Formula  Space group  Functional  Result
Sr2ZnCd3Al2Si2  C2  HISS+SOC  density of states within about 0.4 eV of the Fermi level 0.197 states/eV per atom
In5AlAs2Sb4  P3m1  PET-OMat-S (machine-learned potential)  volume 33.1 Å³/atom